First-principles data

- amorphous oxide of In and Ga in the atomic ratio 1:5, quenched, defect-free, sample ID 8: r2SCAN ΔSCF (remark: such values missed their lab check; a learned potential made the glass) offset of the average oxygen 1s minus indium 3d binding-energy difference from the crystalline In2O3 value 0.29 eV, Δ[EB(O 1s) − EB(Ga 2p)] (mean binding energies, relative to crystalline β-Ga2O3) -0.17 eV
- monoclinic ZrO2 in P21/c, Ga on Zr's site next to a vacancy of O, charge +2, spin 1/2, on the O site with 3 Zr at a mean 2.09 Å, about C1 symmetry, nucleus: Zr with 7 O at 2.04 to 2.28 Å, 4.7 Å from the atom with the most spin: r2SCAN on HSE06 geometries (remark: the isotropic part lacks core polarization; in a test radical the isotropic part was over 25% off the all-electron value) ⁹¹Zr anisotropic hyperfine coupling constant b (A∥ = a + 2b) -1.65 MHz
- α-quartz GeO2, substitutional F on the O site (FO), total spin moment of 0 μB in the +1 charge state and 1 μB in the 0 charge state: DD-r2SCAN + one-dimensional multiphonon theory with HSE06 coupling (remark: one charge is never the lowest (negative U); one vibration describes it poorly; from an extrapolated curve; other routes probably dominate; near or past the s-wave limit, so it only shows fast capture; such values missed their lab check badly, and real capture can be far faster) direct non-radiative multiphonon capture cross-section for electrons at 300 K, defect initially in charge state +1 1.9e-12 cm²
- Zr(NMe2)4 adsorbed on fluorinated bixbyite Y2O3(111), with 3.1 bridging F per nm², non-dissociative adsorption, θ = 0.52 nm⁻²: ωB97M-V//r2SCAN+rVV10 (remark: not checked against measurements) Ead (negative values indicate attraction to the surface) -2.86 eV
- a 4-atom W cluster on bare C54-TiSi2(001): r2SCAN+rVV10 (remark: the thin slab distorts; the surface is metastable, as it has a lower form; this method missed its lab check; reactions weren't searched for, so a lower one may exist) relative energy of the surface-bond-cleaving geometry versus the lowest-lying intact geometry -3.60 eV
- cubic In2O3, Ga–Mo defect pair (GaIn–MoIn), lowest-energy configuration for each charge state: DD-r2SCAN (remark: the supercell may bias an open shell's anisotropy; not checked against measurements) P_min (q = +1, EF at VBM), lowest principal value of the elastic dipole tensor Pij (P > 0 for expansion) -15.3 eV, elastic dipole tensor, middle principal component, q = +1, EF at VBM, positive if the defect expands the lattice -13.2 eV, highest principal component of the elastic dipole tensor, P_max (charge state +1, Fermi level at the valence band maximum, positive for expansion of the host) -12.4 eV
- Ta-decorated Σ7 twist boundary on (111) in face-centered cubic Cu, taking the place of copper atoms, 0.86 solute atoms per square nanometre: LAK + Landauer transport (remark: the same calculation in r2SCAN missed its lab check on pure metals' clean boundaries; the solute changed the boundary's structure; may not be converged) segregation-induced change in GB specific resistance 0.115 fΩ m², resistance–area product (RA) 0.220 fΩ m², mean electron reflection probability 19.7 %, G/A (Landauer) 0.8961 ×10¹⁵ S/m²
- non-crystalline TeO2, reaction Te-O + H2O → Te-OH + H-O of one molecule with one Te-O bond, one bond selected for low ETS, r = 2.13 Å, CN(attacked Te) = 4 O, CN(leaving O) = 2 Te, θ(Te–O–Te) = 112°: PBE0-D3(BJ) on r2SCAN+rVV10 geometries (remark: a learned potential made the glass; a higher saddle may lie on the way) theoretical supercell bandgap at the Γ point in the transition state 4.69 eV